formula; space group; case; theory; remark; result
TiH3(SH) → TiH2(SH) + H (gas phase); -; -; ωB97M-V//ωB97X-D3(BJ); not checked against measurements; bond dissociation energy at 0 K 2.23 eV
missing O atom near the interface of amorphous HfO2 with amorphous InGaZnO4; -; 1.5 Å into the amorphous HfO2 from interface 2, total charge 0, reaction: the O vacancy + H2 → 2 H on its cations; HSE06 + transition-state theory with a kT/h prefactor; "one path at one site in one model; not checked against measurements"; "log10 of the zero-point-corrected reverse rate per second (at 125 °C) -0.5; log10 of the zero-point-corrected reverse rate per second (at 400 °C) 5.2"
BP; F-43m, cubic; 90° Shockley partial, Burgers vector 1/6⟨112⟩, line along ⟨110⟩, glide plane (111), core structure: glide set, with the double-period reconstruction, dipole array with cores 16 Å apart; DFT (r2SCAN); not checked against measurements; "shortest B-P bond (at the P core) 1.91 Å; longest B-P bond (at the P core) 2.12 Å; P-P bond length (at the P core) 2.30 Å"
fluorinated wurtzite ZnO(10-10) with 11.9 F/nm²; -; reaction Zn* + 2 F* + 2 Hdmae(g) → Zn vacancy + Zn(dmae)2(g) + 2 HF(g) (dmae = 2-dimethylaminoethoxide) at a top Zn atom (originally bonded to 4 F and 1 O), 1.34 nm² surface cell; r2SCAN+rVV10; "this method missed its lab check on which materials etch; the surface is metastable, as it has a lower form"; overall reaction energy per atom removed 2.32 eV
unimolecular gas-phase decomposition of PH2(NH2) to PH2 + NH2; -; -; B2GP-PLYP-D3(BJ)//ωB97X-D3(BJ); not checked against measurements; bond dissociation energy at 0 K 3.13 eV
substitutional Co on the Pt site in freestanding 1T-PtS2 monolayer; -; -; rev-vdW-DF2; -; most stable charge with Fermi level in mid gap -1 e
gas-phase dissociative electron attachment e⁻ + 4-MeC6H4NH2 → C7H8N⁻ (SMILES Cc1ccc([NH])cc1) + H; -; parent molecule: 4-methylaniline; PBE0-D3(BJ)//ωB97X-D3(BJ); not checked against measurements; thermochemical threshold energy at 0 K 2.33 eV
HCl-induced splitting of NbO(OH)2-ONbO(OH)2 (Nb2O5 model cluster) at its Nb–O bond under aqueous conditions; -; 3 more waters included explicitly, 1 mol dm⁻³ etchant with its components already associated, metal first takes up the new ligand; LC-ωPBE-D3(BJ)/SMD//B3LYP-D4; "this method missed its lab check; includes the metal's uptake of water; the metal may hold too few waters; forms with a further bridge, which can be much lower, were left out"; Gibbs energy of the product complex relative to the separated reactants (25 °C) -9.2 kJ/mol
excess K atom dissolved in porous OSG (SiCOH) at two methyl groups per three Si; -; 0 charge state, average over supercells; PBEsol on r2SCAN geometries; "not checked against measurements; the glass is a bond-switching model; charge or spin leaves the guest in some cells"; barrier to migrate 10 Å from its lowest site 0.29 eV
MgO in the B1 (NaCl) phase; -; (111) film clamped to the lattice of VN, space group R-3m, pseudocubic axes a ≤ b ≤ c; DFT-PBEsol; "the same calculation in r2SCAN+rVV10 missed its lab check; r2SCAN+rVV10 missed a lab check of how strain shifts anatase's soft mode"; "soft-mode frequency along a 439 cm-1; soft-mode frequency along b 439 cm-1; soft-mode frequency along c 439 cm-1; soft-mode share of the ionic permittivity along a 0.67; soft-mode share of the ionic permittivity along b 0.67; soft-mode share of the ionic permittivity along c 0.67"
polar orthorhombic (Pca21) ZrO2 with Ce on 12.5% of the cation sites, with the dopants filling adjacent cation planes in turn, normal to the polar phase's a axis; -; stress-free, Zr28Ce4O64 cell, lowest unconstrained path found for polarization reversal in 32 formula units; DFT-PBEsol; not checked against measurements; switching barrier 19.1 meV per formula unit
Rh5 cluster adsorbed on monolayer MoSe2; -; best structure from the search, no reaction with the substrate; DFT-PBEsol; the same calculation in r2SCAN+rVV10 missed its lab check; "binding energy per atom against isolated adatoms (positive if bound) 0.85 eV; energy to detach one atom as an isolated adatom 1.37 eV; energy per atom relative to the bulk metal 2.29 eV; binding energy per atom against free atoms (positive if bound) 4.39 eV"